At the r2SCAN level, CSiO4 in I4_1md (ε_[110] = +2.4%, uniaxial) shows a directional harmonic mean hole mass ⟨1/m_h*⟩⁻¹ of 2.270 m₀, a strain energy E_s of 1.673 meV per atom and a uniaxial stress (tension positive) of 2.638 GPa.
According to mBJ, InLiO2 in R-3m (remark: doubtful) has a directional harmonic mean hole mass ⟨1/m_h*⟩⁻¹ of 1.500 m₀.
According to RPBE, Rb4PF in P-6m2 has a directional harmonic mean hole mass ⟨1/m_h*⟩⁻¹ of 1.990 m₀.
At the PBEsol level, LaCsCl4 in R-3m (remark: doubtful) shows a directional harmonic mean hole mass ⟨1/m_h*⟩⁻¹ of 2.641 m₀.
According to PBEsol, Mg3ZnS3Se in Pm has a directional harmonic mean hole mass ⟨1/m_h*⟩⁻¹ of 0.506 m₀.
At the r2SCAN+D3(BJ) level, In2TeSe in P3m1 shows a directional harmonic mean hole mass ⟨1/m_h*⟩⁻¹ of 0.170 m₀.
According to PBE+D3(BJ), Cs5SeCl3 in P-62m (remark: doubtful) has a directional harmonic mean hole mass ⟨1/m_h*⟩⁻¹ of 3.694 m₀.
At the PBEsol level, NbLuO4 in P2_1 (remark: doubtful) shows a directional harmonic mean hole mass ⟨1/m_h*⟩⁻¹ of 2.056 m₀.